DFT results

compound; space group; functional; modulus of rigidity (Hill average) [GPa]; Young's modulus (Voigt–Reuss–Hill average) [GPa]; polycrystalline Poisson's ratio ν (Hill average); isotropic aggregate VP [km s⁻¹]; transverse sound velocity vt of the polycrystalline aggregate [km s⁻¹]; Debye temperature ΘD from the average sound velocity [K]
TaTiGeSi3; C2; PET-OMat-S (machine-learned potential); 107.6; 261.4; 0.214; 6.431; 3.878; 518.6